Simulation summary

antipolar orthorhombic (Pbca) HfO2 with Zr on 75% of the cation sites, with the dopants filling adjacent cation planes in turn, normal to the polar phase's b axis, stress-free, Zr24Hf8O64 cell by DFT (PBEsol) -> shortest pseudocubic lattice parameter 5.014 angstrom, middle pseudocubic lattice parameter 5.065 angstrom, maximum pseudocubic lattice parameter 5.240 angstrom
Cu (space group Fm-3m, no. 225), freestanding 0.72-nm-thick (100)-oriented thin film, 4 atomic planes, ordered array of 7.8 O adatoms per nm² on the upper surface, at 300 K, current flow in the [011] direction by RPBE on rescaled r2SCAN geometries (remark: not checked against measurements) -> ballistic electrical conductance per unit width with a rigid -0.2 eV shift of the Fermi level 6.30 G₀/nm, ballistic electrical conductance per unit width with a rigid -0.1 eV shift of the Fermi level 6.69 G₀/nm, ballistic electrical conductance per unit width with a rigid +0.1 eV shift of the Fermi level 8.03 G₀/nm, ballistic electrical conductance per unit width with a rigid +0.2 eV shift of the Fermi level 8.50 G₀/nm
α-cristobalite SiO2(101) with 4.9 Q³ silanols/nm², C atom (bonded to H and 2 C; one of 3 alike) of intact adsorbed MgCp2, coverage 0.61 × 10¹⁴ cm⁻² by HSE06 ΔSCF on r2SCAN+rVV10 geometries (remark: its lab check passed, but had no case like this; partly dissociated, with a bond stretched by over 18%) -> C 1s XPS binding energy referred to the vacuum level of the surface before adsorption and calibrated to a single measured peak 289.19 eV
gas-phase dissociative ionization e⁻ + As(SiMe3)Cl2 → AsCl2⁺ + SiMe3 + 2 e⁻ by CCSD(T)//ωB97X-D3(BJ) (remark: not checked against measurements) -> 0 K thermochemical threshold energy 11.37 eV
oxygen-vacancy–nitrogen complex near the interface of an amorphous HfO2 film on amorphous InGa3Zn2O8, at a depth of 2.5 Å in amorphous InGa3Zn2O8 from interface 1 by TASK (remark: one site in one model; a metastable level in HSE06; includes a wider rearrangement of the stack; the same calculation in HSE06 missed its lab check) -> (+3/+2) charge transition level above the VBM of amorphous InGa3Zn2O8 1.44 eV, (+2/+1) charge transition level above the VBM of amorphous InGa3Zn2O8 1.27 eV
amorphous 2:1:1 indium-gallium-zinc oxide, Ga atom (bonded to 6 O; 2.52 Å from the defect) at interstitial H (charge +1; as a hydroxyl; nearest metals Ga at 2.3 Å, In at 2.4 Å, Ga at 2.5 Å, Ga at 2.8 Å and In at 3.0 Å) by DFT (r2SCAN) (remark: not checked against measurements; a learned potential made the glass; without the cell's charged background, about 0.2 eV higher per unit of positive charge; with the core hole its sign may differ) -> initial-state Ga 1s core-level binding energy shift relative to the Ga average in the defect-free film 0.30 eV, Ga 1s binding energy shift without final-state effects, relative to the same atom in the absence of the defect 0.24 eV
gaseous WOF4(OMe2), name: (dimethyl ether)tetrafluorooxotungsten by ωB97M-V//ωB97X-D3(BJ) -> adiabatic minus vertical energy of the cation (relaxed cation is a loose complex of fragments) -0.94 eV, anion relaxation energy (E_relaxed − E_neutral geometry) -0.57 eV
gas-phase oxidative addition of HI to Rh(acac) to give RhH(acac)I, acac: acetylacetonate by ωB97X-D3(BJ) -> iodine–hydrogen distance across the broken bond in the product 2.85 angstrom, MBO of the broken I–H bond in the product 0.04, length of the newly formed Rh–I bond in the product 2.54 angstrom, Mayer bond order between the newly bonded Rh and I atoms in the product 1.06, length of the newly formed Rh–H bond in the product 1.49 angstrom, Mayer bond order between the newly bonded Rh and H atoms in the product 0.95
[Al(C4H5NO4)(H2O)3]+ in water, octahedral, singlet, ligand bound by 1 amine N and 2 carboxyl O; ligand, in any protonation state: iminodiacetate by B3LYP-D4/C-PCM with 12 explicit outer waters -> mean coordination bond length ⟨Al–O(carboxyl)⟩ 1.867 angstrom, mean aluminum–amine nitrogen bond length 2.034 angstrom, ⟨r(Al–OH2)⟩ 1.921 angstrom, nHB donated to outer-shell waters 7, number of hydrogen bonds accepted from outer-sphere water molecules 3
zinc-blende-structured Ga0.75Sc0.25N with 2.08 compensating cation vacancies per 100 cation sites and 2.08 compensating N vacancies per 100 N sites, 0 GPa, Ga35Sc12N47 quasirandom supercell, single configuration by r2SCAN+rVV10 -> volume per cation 24.31 Å^3
SiH4 adsorbed on Ni-terminated δ-Ni2Si(100) (axes b < a < c) precovered with 1.9 (EtCp) per nm², supercell area of 1.57 nm² by RPBE//rev-vdW-DF2 (remark: the same calculation in rev-vdW-DF2 missed its lab check on clean surfaces; it may split as it lands) -> surface binding energy of the adsorbate, Eb (negative if bound) -0.53 eV
TiSi (space group Pnma, no. 62), off-center O_Si by DFT (PBEsol) (remark: not checked against measurements) -> formation energy relative to the most stable O site in the extreme Ti-rich limit, where a native defect has zero formation energy 0.00 eV, formation energy relative to the most stable O site in the extreme Si-rich limit, where a native defect has zero formation energy 1.16 eV, ΔEf relative to the most stable O site (midpoint chemical potentials) 0.00 eV
P42/nmc tetragonal ZrO2 containing 6.25% aluminum and 6.25% tantalum on the metal sites, film constrained in plane to the (001) net of the polar phase, biaxially strained by -2%, own lowest-energy orientation, alloy modeled by one Zr28Al2Ta2O64 SQS by r2SCAN+rVV10 (remark: the tetragonal cell is distorted, and is tetragonal only on average) -> effective coordination number of oxygen 3.1, average first-shell bond length of O 2.093 angstrom
MgNi2Sn (space group Fm-3m) by TASK (remark: not checked against measurements) -> SF, summed over both spins 37.1 Å⁻², mean Fermi velocity vF 7.47 ×10⁵ m/s, Fermi-level DOS per atom 0.452 states/(eV atom)
α-MoSi2 (space group I4/mmm, no. 139), no grain boundaries, completely diffuse surface scattering, orientation average by PBEsol + a Boltzmann size-effect model (remark: not checked against measurements; its bulk resistivity comes from a calculation that missed its lab check) -> line resistivity at 295 K (5 nm CD, aspect ratio 1) 125 μΩ·cm, line resistivity at 295 K (10 nm CD, aspect ratio 1) 70.2 μΩ·cm, line resistivity at 295 K (20 nm CD, aspect ratio 1) 42.6 μΩ·cm, line resistivity at 295 K (50 nm CD, aspect ratio 1) 25.9 μΩ·cm
Pd5HgAs (space group P4/mmm, no. 123), relaxed using the r2SCAN functional by HSE06 + Boltzmann transport with a constant mean free path (remark: the same calculation in r2SCAN missed its lab check; a component's sign depends on the scattering that is assumed) -> weak-field ordinary Hall coefficient at 295 K with the magnetic field along the a axis 3.02 ×10⁻¹⁰ m³/C, ordinary Hall coefficient R0 in the low-field limit (T = 295 K, H ∥ c, negative for electrons) 1.36 ×10⁻¹⁰ m³/C, 295 K ordinary Hall coeff. (low field, avg. over directions, − for electrons, + for holes) 2.47 ×10⁻¹⁰ m³/C